Simulation summary

[r2SCAN+rVV10] cadmium-doped ZrO2 in the polar Pca2_1 phase, Cd on 3.12% of cation sites with compensating V_O on 1.56% of O sites, stress-free, one quasi-random Zr31CdO63 cell, uniform polarization reversal with oxygen crossing the cation planes, through Pbcm: cell volume per cation at the saddle point = 33.23 Å3, computed bandgap (at the transition state) = 3.20 eV
[HSE06 on r2SCAN+rVV10 geometries] an antiparallel bilayer of SnSe2 in AbC AcB stacking, under a vertical pressure of 2 GPa, sites lettered from the bottom, anions in capitals (remark: not checked against measurements): Ev relative to the top-surface vacuum level (maximum at k = 0.29 × ΓM from Γ) = -6.469 eV, contribution of layer 1 from the bottom to the valence band maximum = 58 %, contribution of layer 2 from the bottom to the valence band maximum = 42 %, CBM at M vs. vacuum (top surface) = -5.154 eV, layer 1 character of the conduction-band minimum (bottom layer = 1) = 34 %, layer 2 character of the conduction-band minimum (bottom layer = 1) = 66 %
[scalar-relativistic ωB97M-V] an isolated pair of neutral Cr and Ag atoms, lowest electronic state found, spin-unrestricted (remark: unlike r2SCAN's): number of excess majority-spin electrons at a distance of 1.2 Å = 1, number of excess majority-spin electrons at a distance of 1.3 Å = 3
[DD-r2SCAN] baddeleyite-type hafnium oxide, substitutional osmium impurity at the hafnium site (Os_Hf), net spin 2 μB at charge +2 and 3 μB at charge +1 (remark: a lower electronic state was found; the carrier changes its orbital on the way; the host also self-traps holes; such barriers missed their lab check, and real ones can be far lower): non-radiative hole-capture barrier by Marcus theory, starting from charge state +1 = 0.00 eV
[r2SCAN+rVV10] Si28B24N54C8H10 model of amorphous SiBCN with 8 at.% hydrogen, reaction B-N + NH3 → B-NH2 + H-N of one molecule with one B-N bond, at one 1.58 Å bond picked as typical, with the attacked B bonded to 3 N, and the leaving N to 3 B and 1 Si at angles of 103°, 106° and 136° to the bond, in the product (remark: the glass is a bond-switching model; other bonds change too): net Bader charge of the boron atom under attack = 2.28 e, net Bader charge on the departing N = -1.95 e, Bader charge of the nitrogen from the molecule = -1.76 e, Bader charge on the transferred H atom = 0.39 e
[HSE06] rhombohedral bismuth telluride, substitutional gallium impurity at the bismuth site (Ga_Bi) (remark: a further charge may be stable; a charge may not be stable; this method missed its lab check): highest stable charge state = 0.00 e, lowest stable charge state q = -2 e
[PBEsol on HSE06 geometries] wurtzite GaN (P63mc), interstitial F next to interstitial F, charge -1, spin 1/2, about Cs symmetry, nucleus: Ga with 4 N at 1.96 to 1.97 Å, 1.96 Å from the atom with the most spin (remark: the isotropic part lacks core polarization): isotropic hyperfine parameter a(⁶⁹Ga) = -43.9 MHz, ⁶⁹Ga anisotropic hyperfine parameter b (A∥ = a + 2b) = 0.60 MHz
[HISS] F on O's site in amorphous Ga-Zn oxide (Ga:Zn = 2:1), at an O site originally bonded to Ga at 1.85 Å, Ga at 1.90 Å, Ga at 1.90 Å (remark: a learned potential made the glass; not checked against measurements; one site in one model): transition level ε(-/+) measured down from the CBM = 0.25 eV
[r2SCAN+rVV10//rev-vdW-DF2] atomic O adsorbed on Ni/Si-terminated NiSi(010) (axes b < a < c) (remark: the same calculation in rev-vdW-DF2 missed its lab check): formation energy (reference species: H2O(g), H2(g)) = -1.33 eV
[r2SCAN + T-matrix and Boltzmann transport] germanium, tin substitutional (Sn_Ge), neutral, 1e20 defects/cm³ (remark: this method missed its lab check): average phonon-defect scattering rate at 0.5 THz due to force-constant changes only = 0.0017 ns⁻¹, average phonon-defect scattering rate at 1 THz due to force-constant changes only = 0.030 ns⁻¹, average phonon-defect scattering rate at 1.5 THz due to force-constant changes only = 0.29 ns⁻¹, average phonon-defect scattering rate at 2 THz due to force-constant changes only = 6.0 ns⁻¹, average phonon-defect scattering rate at 3 THz due to force-constant changes only = 9.1 ns⁻¹, average phonon-defect scattering rate at 4 THz due to force-constant changes only = 2.0 ns⁻¹
[r2SCAN+rVV10] free-standing (110) film of 10 cation layers cut from zinc blende (F-43m) AlN, indexed on a 4.4 × 4.4 × 4.4 Å cell, 2×2 cell, with 3 H2O taken up on each face per 54 Å² cell (remark: not checked against measurements; sensitive to the arrangement of H; the k-mesh can miss a band edge): χ (bulk CBM, two-surface average) = 2.62 eV
[transition-state theory on rev-vdW-DF2//r2SCAN+rVV10] amorphous Si3N4 with surface densities of 4.3 NH2 and 4.3 NH per nm², reaction N-H* + MoCp2H2 → N-MoH(C5H5)2* + H2 (MoCp2H2 = bis(cyclopentadienyl)dihydridomolybdenum) at a full inhibitor layer of acetylacetone (enol) (bound by Hacac + NH2* → C5H7O2* + NH3; 3.4 per nm²), 1.16 nm² cell, gas at 10 Pa (remark: not checked against measurements; from a constrained structure, not a true saddle; its edge-sharing tetrahedra may be unusually reactive; its electronic state is in doubt; one patch of a glass that a learned potential made; the final products' energy is unknown; the slab has a lower form; with estimated vibrations): log10 of the net rate per site in s⁻¹ at 150 °C, for this reaction in the absence of competing ones = -72.5, log10 of the net rate per site in s⁻¹ at 250 °C, for this reaction in the absence of competing ones = -58.9, log10 of the net rate per site in s⁻¹ at 350 °C, for this reaction in the absence of competing ones = -49.7
[PBE0-D3(BJ)] gaseous PCl2(OSiMe3): permanent dipole moment = 2.93 D, E(HOMO) = -7.66 eV, computed frontier orbital energy gap = 6.93 eV, ZPE correction to the electronic energy = 314.1 kJ/mol, standard molar entropy at 298 K = 468 J/(mol K), harmonic frequency of the strongest IR band = 1041 cm^-1
[HSE06 on r2SCAN+rVV10 geometries] ZB AlN containing 12.5% calcium and 12.5% germanium (cation basis), stress-free, one quasi-random Al36Ca6Ge6N48 cell (remark: not checked against measurements): valence band top measured from that of the wurtzite phase, using anion alignment = -0.23 eV, shift of the conduction band minimum from its wurtzite-phase value, referenced to the anions = 0.05 eV
[r2SCAN] Al0.67Sc0.33N:La (16.7 cat%), layered hexagonal structure with the layers fixed flat, clamped to the wurtzite phase's (0001) plane at -1% biaxial strain, one quasi-random Al24Sc16La8N48 cell (remark: not checked against measurements): energy relative to the wurtzite film = 297.0 meV per formula unit
[rev-vdW-DF2] Ru(cyclo[CCHCHCHCHCH]) on the Ru(10-15) surface: net charge of the adsorbed species by Bader analysis = -0.40 e, work function change upon adsorption at one adsorbate per 1.35 nm² = -0.55 eV, upper end of the adsorbate's harmonic vibrational spectrum = 3095 cm^-1
[harmonic transition-state theory on optB88-vdW//rev-vdW-DF2] reaction Si2H6* → SiH3SiH2* + H* on Si-terminated ZrSi2(021) (axes c < a < b) (remark: the same calculation in rev-vdW-DF2 missed its lab check on barriers): base-10 logarithm of the per-site reverse rate constant in s⁻¹ at 300 °C and unit coverages = 1.0, log10 of the reactive sticking coefficient at 300 °C = -0.6
[r2SCAN] zinc-blende SiGe (F-43m), interstitial F next to interstitial O, an ordered alloy, charge -1, Cs symmetry, local vibrational mode: the highest of 7 found about its light atoms, mainly a stretch of Si-O (remark: the defect has a further local mode, which wasn't calculated): fractional contribution of the defect's oxygen atom to the kinetic energy of the mode = 0.73, squared amplitude of the normalized mass-weighted eigenvector on a Si atom 1.63 Å from the defect O = 0.26, vibration angle of the defect's O atom from a ⟨111⟩ direction = 19 deg
[DD-r2SCAN] silicon, carbon–arsenic defect pair (C_i–As_Si), in its lowest form at each charge: transition level ε(-/0) measured from the VBM = 0.78 eV, pressure coefficient of the (0/-1) transition level relative to the valence band maximum = -12 meV/GPa, pressure coefficient of the (0/-1) transition level relative to the conduction band, as depth below the CBM = -5 meV/GPa
[optB88-vdW//rev-vdW-DF2] CoH(PF3)4(ads) on CoSi2(111) with Si termination (remark: the same calculation in rev-vdW-DF2 missed its lab check): energy of adsorption (negative = exothermic) = -0.75 eV, formation energy ΔEf with respect to solid cobalt and gaseous HF, PH3 and H2 = -8.95 eV
[LAK on r2SCAN+rVV10 geometries] 2H-MoS2 (P63/mmc) with V on 2% of the Mo sites (3.7×10²⁰ cm⁻³), bulk layered crystal, periodic array of neutral dopants, at the undoped r2SCAN+rVV10 lattice, no spin-orbit coupling (remark: not checked against measurements): energy of the VBM above the Fermi level for the undoped host at the same hole concentration, assuming rigid bands = 0.243 eV, N(EF) of the undoped host with rigid bands at the same hole concentration = 2.3e+21 per eV per cm³
[RPBE//r2SCAN+rVV10] Pt (111), bare, inhibitor layer of butanethiol (bound by BuSH → C4H9S* + ½ H2), 1.67 nm² cell (remark: r2SCAN+rVV10 missed its lab check on layers' densities and losses): mean reaction energy of the molecules added between 0 and 0.6 per nm² = -0.56 eV, mean reaction energy of the molecules added between 0.6 and 1.2 per nm² = -0.53 eV, mean reaction energy of the molecules added between 1.2 and 1.8 per nm² = -0.36 eV, mean reaction energy of the molecules added between 1.8 and 2.4 per nm² = -0.41 eV, mean reaction energy of the molecules added between 2.4 and 3.6 per nm² = -0.12 eV, mean reaction energy of the molecules added between 3.6 and 4.2 per nm² = 0.30 eV
[r2SCAN-D4/SMD//B3LYP-D4 with 12 explicit outer waters] reaction [Ca(H2O)8]²⁺ + Cl⁻ ⇌ [CaCl(H2O)6]⁺ + 2 H2O in aqueous solution (remark: the same calculation in ωB97M-V/SMD missed its lab check; the method's mean absolute error on like measurements is 1.9 log units): log K for binding at 25 °C = -1.3
[RPBE//r2SCAN+rVV10] amorphous SiO2 with 4.1 OH per nm², etch step (*O)2SiF2 + NH3(g) → (*O)SiF2(NH2) + *OH (NH3 breaking the Si-O back bond; once the site has reacted with 1 HF), at the Si that starts bonded to F at 1.57, F at 1.58, O at 1.59 and O at 1.61 Å, whose 1.59 Å bond breaks, 1.45 nm² cell (remark: not checked against measurements; one patch of a glass that a learned potential made; one site of one small amorphous model; other bonds change too; the surface is metastable, as it has a lower form): reaction energy from separated reactants to product = 0.31 eV